Q: What does r2SCAN+rVV10 give for the 121Sb Mössbauer parameters of SbSr3 (Pnma, No. 62)?
A: The isomer shift against InSb (Sb) is 1.06 mm/s, the quadrupole coupling (Sb) is 3.53 mm/s, the field gradient Vzz (Sb) is -8.06 ×10²¹ V/m² and the field gradient's asymmetry (Sb) is 0.03.